First-principles data

Task: estimate the HSE06 on r2SCAN geometries result for an O atom (bonded to 2 In, 1 Ga and 1 Zn; 3.08 Å from the defect) at interstitial H (charge +1; as a hydroxyl; nearest metals In at 2.4 Å, Zn at 2.5 Å, Zn at 2.6 Å, In at 2.6 Å and Ga at 2.7 Å) in amorphous InGaZnO4 (remark: such values missed their lab check; a learned potential made the glass).
Answer: ¹⁷O QCC (C_Q) 3.60 MHz

Q: What does HSE06 at r2SCAN's lattice give for a B_Si-Va_Si pair in diamond cubic Si (#227) (charge +1, C3v symmetry, local vibrational mode: the only one, 2-fold degenerate)?
A: The harmonic vibrational frequency (64-site supercell, single k-point) is 697 cm-1.